{"formula": "rock-salt MgO with 2 Be for Mg in 16 formula units", "case": "one quasi-random cell, (001) film at -2% biaxial strain, space group P1", "xc": "DFT-LDA", "remark": "not checked against measurements", "calculated band-gap energy [eV]": 5.1}